formula; space group; system; method; result
CaCoNiSi2(100) slab; I-4m2; 5.8 Å slab; r²SCAN; "average distance from each atom to its closest neighbor 2.375 Å; slab thickness between the outermost nuclei 4.172 Å; shortest interatomic distance d_min 2.180 Å"
K2SrZn2S4; C2/m; (010) surface, 6.0 Å film; r2SCAN+D3(BJ)-ATM; CBM depth below vacuum 0.68 eV
cadmium diarsenide(010) slab; Pna21; 8.5 Å slab; LDA; E_vac − E_F 4.95 eV
calcium scandate; I41/amd; substitutional phosphorus impurity at the oxygen site (P(O)), 1 out of 16; r²SCAN; "a-axis length 6.495 Å; cell length c 9.176 Å; average of the 4 shortest interatomic distances from the doping site 2.646 Å; relative change in volume per atom 2.801 %"